Simulation summary

| Crystal | System | Functional | Remark | Activation energy (E_a) relative to the adsorbed reactant state [eV] | E_a,rev (from separately adsorbed products) [eV] |
|---|---|---|---|---|---|
| dissociation of adsorbed O2 into 2 adsorbed O on Ir(211) precovered with 1.6 hexafluoroacetylacetonate per nm² | 1.82 nm² cell, hfac: hexafluoroacetylacetonate | optB88-vdW//rev-vdW-DF2 | the same calculation in rev-vdW-DF2 missed its lab check on clean surfaces' barriers | 0.00 | 1.99 |